compound; symmetry; case; functional; result
NaLiAg2HfS4; P-42m; -; PET-OMat-S (machine-learned potential); V/N 25.2 Å^3/atom
LaY2In; P4/mmm; -; WC; "DOS near EF (about ±0.2 eV) 1.080 states/eV per atom; mean magnitude of the group velocity on the Fermi surface 2.763 10⁵ m/s"
HfZr4; I4/m; -; PET-OMat-S (machine-learned potential); "c44 41.37 GPa; ν (Hill average) 0.341; longitudinal sound velocity vl (polycrystalline) 4.008 km/s; aggregate shear-wave velocity VS 1.967 km/s; Debye temperature (elastic) 231.1 K"
Ca2Co2Ge2C; C2/m; -; HSE12s; calculated Eg 0.00 eV
GaAl2Sb3; P3m1; -; DFT-LDA; heat of formation -0.14 eV per atom
ZrRhPtAu; Pmmm; -; DFT (PBEsol); "DOS near EF (about ±0.2 eV) 0.113 states/eV per atom; Voigt–Reuss–Hill shear modulus 104.8 GPa; aggregate Young's modulus Y (VRH) 272.1 GPa; ν (Hill average) 0.298; longitudinal sound velocity vl (polycrystalline) 4.898 km/s; aggregate shear-wave velocity VS 2.629 km/s"
Rb2MgCdF6; Fm-3m; -; DFT (r2SCAN); heat of formation -3.16 eV per atom
CsCO3; R-3c; -; DFT (PBEsol); "lowest q = 0 optical phonon frequency ν_opt (minus sign if imaginary) 23.85 cm-1; reflectivity at 589 nm 0.040 %; real refractive index (589 nm) 0.965; absorption index k at 589 nm 0.018; real refractive index (193 nm) 1.723; absorption index k at 193 nm 0.037"
SiN2; Pa-3; under biaxial strain of +1.2% in the (001) plane; GFN1-xTB (tight binding); "E_strain 4.952 meV atom⁻¹; half-trace of the in-plane stress tensor (compression negative) 8.343 GPa"
Cd3Be4S6Se; R3m; -; DFT (r2SCAN); calculated Eg 2.33 eV
Al4BAs3Sb2; R3m; -; DFT (r2SCAN); heat of formation -0.16 eV per atom
InSb-IV; Cmcm; -; DFT (r2SCAN); lowest q = 0 optical phonon frequency ν_opt (minus sign if imaginary) 17.00 cm-1